Simulation summary

r²SCAN predicts that an In atom (bonded to 4 O and 1 H; to 5 O without the defect; 1.78 Å from the defect) at an O vacancy holding one H (charge -1; as H on metal; the missing O was bonded to 1 Ga and 2 Zn; nearest metals Zn at 1.3 Å, Zn at 1.6 Å, Ga at 1.7 Å, In at 3.1 Å and Zn at 3.5 Å) in reduced-density amorphous InGaZnO4 (ρ = 5.24 g cm⁻³) (remark: not checked against measurements; a learned potential made the glass; metals trap two of the electrons, and in HSE06 such forms are almost never as stable as charge +1; without the cell's charged background, about 0.2 eV higher per unit of positive charge; with the core hole its sign may differ) has an initial-state ΔBE(In 1s) vs. the In mean in the defect-free film of -0.20 eV and an In 1s binding energy shift in the initial-state approximation, relative to the same atom without the defect of -0.24 eV.
r²SCAN gives an In atom (bonded to 5 O; 2.66 Å from the defect) at interstitial H (charge +1; as a hydroxyl; nearest metals In at 2.6 Å, In at 2.7 Å, Ga at 2.8 Å, In at 2.8 Å and Ga at 2.9 Å) in In-Ga-O in the amorphous phase (In:Ga at. ratio 1:1) (remark: not checked against measurements; a learned potential made the glass; without the cell's charged background, about 0.2 eV higher per unit of positive charge; with the core hole its sign may differ) an initial-state ΔBE(In 1s) vs. the In mean in the defect-free film of 0.07 eV and an In 1s binding energy shift in the initial-state approximation, relative to the same atom without the defect of 0.56 eV.
r²SCAN gives an In atom (bonded to 6 O; 3.99 Å from the defect) at an O vacancy (charge +2; the missing O was bonded to 1 In, 2 Ga and 1 Zn; nearest metals Zn at 2.0 Å, In at 2.1 Å, Ga at 2.2 Å, Ga at 2.3 Å and In at 3.7 Å) in a-InGaZnO (In:Ga:Zn = 3:1:2) (remark: not checked against measurements; a learned potential made the glass; includes a lasting rearrangement of the glass; without the cell's charged background, about 0.2 eV higher per unit of positive charge; with the core hole its sign may differ) an initial-state ΔBE(In 1s) vs. the In mean in the defect-free film of -0.24 eV and an In 1s binding energy shift in the initial-state approximation, relative to the same atom without the defect of 0.15 eV.
r²SCAN predicts that an In atom (bonded to 6 O; to 5 O without the defect; 3.98 Å from the defect) at an O vacancy holding two H (charge 0; as two H on metals; the missing O was bonded to 4 In; nearest metals In at 2.2 Å, In at 2.2 Å, In at 2.2 Å, In at 2.3 Å and In at 3.7 Å) in a-InGaZnO (In:Ga:Zn = 4:1:1) (remark: not checked against measurements; a learned potential made the glass; includes a lasting rearrangement of the glass; with the core hole its sign may differ) has an initial-state ΔBE(In 1s) vs. the In mean in the defect-free film of -0.04 eV and an In 1s binding energy shift in the initial-state approximation, relative to the same atom without the defect of -0.18 eV.
r²SCAN gives an In atom (bonded to 4 O; to 5 O without the defect; 2.40 Å from the defect) at an O vacancy (charge 0; the missing O was bonded to 1 In, 1 Ga and 1 Zn; nearest metals Ga at 1.5 Å, Zn at 1.7 Å, In at 2.4 Å, Zn at 3.2 Å and In at 3.7 Å) in a-InGaZnO (In:Ga:Zn = 5:1:6) (remark: not checked against measurements; a learned potential made the glass; with the core hole its sign may differ) an initial-state ΔBE(In 1s) vs. the In mean in the defect-free film of -0.11 eV and an In 1s binding energy shift in the initial-state approximation, relative to the same atom without the defect of 0.16 eV.
r²SCAN gives an In atom (bonded to 7 O; 3.97 Å from the defect) at an O vacancy holding one H (charge +1; as H on metal; the missing O was bonded to 2 In and 1 Ga; nearest metals Ga at 1.8 Å, In at 2.6 Å, In at 2.6 Å, Ga at 2.9 Å and In at 3.6 Å) in In-Ga-O in the amorphous phase (In:Ga at. ratio 3:1) (remark: not checked against measurements; a learned potential made the glass; without the cell's charged background, about 0.2 eV higher per unit of positive charge; with the core hole its sign may differ) an initial-state ΔBE(In 1s) vs. the In mean in the defect-free film of 0.22 eV and an In 1s binding energy shift in the initial-state approximation, relative to the same atom without the defect of 0.08 eV.
r²SCAN predicts that an In atom (bonded to 6 O; 2.64 Å from the defect) at interstitial H (charge +1; as a hydroxyl; nearest metals Zn at 2.3 Å, In at 2.5 Å, Zn at 2.6 Å, In at 2.6 Å and In at 2.8 Å) in amorphous In-Ga-Zn oxide (In:Ga:Zn = 2:2:1) (remark: not checked against measurements; a learned potential made the glass; without the cell's charged background, about 0.2 eV higher per unit of positive charge; with the core hole its sign may differ) has an initial-state ΔBE(In 1s) vs. the In mean in the defect-free film of -0.14 eV and an In 1s binding energy shift in the initial-state approximation, relative to the same atom without the defect of 0.15 eV.
r²SCAN predicts that an In atom (bonded to 6 O; 2.52 Å from the defect) at interstitial H (charge +1; as a hydroxyl; nearest metals Zn at 2.2 Å, Ga at 2.4 Å, In at 2.5 Å, In at 2.8 Å and In at 2.9 Å) in amorphous In-Ga-Zn oxide (In:Ga:Zn = 5:1:3) (remark: not checked against measurements; a learned potential made the glass; without the cell's charged background, about 0.2 eV higher per unit of positive charge; with the core hole its sign may differ) has an initial-state ΔBE(In 1s) vs. the In mean in the defect-free film of 0.23 eV and an In 1s binding energy shift in the initial-state approximation, relative to the same atom without the defect of 0.00 eV.
r²SCAN predicts that an In atom (bonded to 6 O; 3.75 Å from the defect) at interstitial H (charge -1; as H on metal; nearest metals Zn at 1.6 Å, In at 1.9 Å, In at 2.4 Å, In at 3.1 Å and In at 3.2 Å) in amorphous In-Ga-Zn oxide (In:Ga:Zn = 4:2:3) (remark: not checked against measurements; a learned potential made the glass; usually not the lowest form at this charge; includes a lasting rearrangement of the glass; without the cell's charged background, about 0.2 eV higher per unit of positive charge; with the core hole its sign may differ) has an initial-state ΔBE(In 1s) vs. the In mean in the defect-free film of -0.29 eV and an In 1s binding energy shift in the initial-state approximation, relative to the same atom without the defect of 0.06 eV.
r²SCAN gives an In atom (with a share of the trapped electrons; neighbours O at 2.10, 2.17, 2.25, 2.28 and 2.37 Å; nearest metal In at 2.94 Å; 5.31 Å from the defect) at interstitial H (charge -1; as a hydroxyl; nearest metals In at 2.5 Å, In at 2.5 Å, In at 2.6 Å, In at 2.8 Å and In at 2.8 Å) in am-In2O3 (remark: not checked against measurements; a learned potential made the glass; it may ionize in a larger cell; metals trap two of the electrons, and in HSE06 such forms are almost never as stable as charge +1; includes a lasting rearrangement of the glass; without the cell's charged background, about 0.2 eV higher per unit of positive charge; with the core hole its sign may differ) an initial-state ΔBE(In 1s) vs. the In mean in the defect-free film of 0.21 eV and an In 1s binding energy shift in the initial-state approximation, relative to the same atom without the defect of 0.72 eV.
r²SCAN predicts that an In atom (bonded to 6 O; 3.53 Å from the defect) at interstitial H (charge -1; as a hydroxyl; nearest metals In at 2.5 Å, In at 2.8 Å, In at 2.8 Å, Ga at 2.8 Å and Zn at 2.9 Å) in a-InGaZnO (In:Ga:Zn = 10:1:1) (remark: not checked against measurements; a learned potential made the glass; it may ionize in a larger cell; metals trap two of the electrons, and in HSE06 such forms are almost never as stable as charge +1; includes a lasting rearrangement of the glass; without the cell's charged background, about 0.2 eV higher per unit of positive charge; with the core hole its sign may differ) has an initial-state ΔBE(In 1s) vs. the In mean in the defect-free film of -0.21 eV and an In 1s binding energy shift in the initial-state approximation, relative to the same atom without the defect of -0.07 eV.
r²SCAN predicts that an In atom (bonded to 6 O; 3.76 Å from the defect) at an O vacancy holding one H (charge -1; as H on metal; the missing O was bonded to 4 In; nearest metals In at 1.9 Å, In at 2.2 Å, In at 2.3 Å, In at 2.7 Å and Zn at 2.9 Å) in In-Zn-O in the amorphous phase (In:Zn at. ratio 1:2) (remark: not checked against measurements; a learned potential made the glass; it may ionize in a larger cell; metals trap two of the electrons, and in HSE06 such forms are almost never as stable as charge +1; without the cell's charged background, about 0.2 eV higher per unit of positive charge; with the core hole its sign may differ) has an initial-state ΔBE(In 1s) vs. the In mean in the defect-free film of -0.01 eV and an In 1s binding energy shift in the initial-state approximation, relative to the same atom without the defect of 0.04 eV.